First-principles data

AuCs2CuO2 (Fmmm, no. 69) by r2SCAN => density 6.01 g cm⁻³, decomposition energy (negative if stable) -3 meV atom⁻¹, cohesive energy of the solid 3.41 eV atom⁻¹
AuCu3-type Sn3Y (Pm-3m, no. 221) by PBE => density 7.01 g cm⁻³, decomposition energy (negative if stable) 34 meV atom⁻¹, cohesive energy of the solid 3.85 eV atom⁻¹, electronic density of states at the Fermi level N(EF) 0.63 per eV per atom
ClLi4O4V (P2_1, no. 4) by r2SCAN => density 2.50 g cm⁻³, decomposition energy (negative if stable) 23 meV atom⁻¹, cohesive energy of the solid 4.80 eV atom⁻¹
BiAsO4 (I41/amd) by r2SCAN => density 6.76 g cm⁻³, cohesive energy of the solid 4.17 eV atom⁻¹; vs observed: BiAsO4 (phase not stated): density = 7.14 g/cm³
weberite-type NbNd3O7 (Cmcm, no. 63) by HSE06 => density 6.75 g cm⁻³, decomposition energy (negative if stable) 12 meV atom⁻¹
Sillén-type BaBiBrO2 by r2SCAN+rVV10 => density 6.71 g cm⁻³, cohesive energy of the solid 4.58 eV atom⁻¹
H13P3Si7 (R3m, no. 160) by r2SCAN => density 1.23 g cm⁻³, decomposition energy (negative if stable) 24 meV atom⁻¹, cohesive energy of the solid 3.21 eV atom⁻¹
B3Cr2 (Cmcm, no. 63) by r2SCAN => density 5.60 g cm⁻³; vs observed: density = 5.6 g/cm³ (theoretical density)
Cu3FeGa2Ti2 (Pn-3m, no. 224) by r2SCAN => density 7.58 g cm⁻³, decomposition energy (negative if stable) 26 meV atom⁻¹, cohesive energy of the solid 4.19 eV atom⁻¹, electronic density of states at the Fermi level N(EF) 0.33 per eV per atom
CaMn4O8 (C2/m, no. 12) by r2SCANh => density 3.87 g cm⁻³
Cl3FeLi (Fddd, no. 70) by r2SCAN+rVV10 => density 2.90 g cm⁻³, decomposition energy (negative if stable) 11 meV atom⁻¹, cohesive energy of the solid 3.62 eV atom⁻¹
Ni3Rb2S4 (Fmmm, no. 69) by PBE => density 3.75 g cm⁻³, decomposition energy (negative if stable) -114 meV atom⁻¹, cohesive energy of the solid 3.86 eV atom⁻¹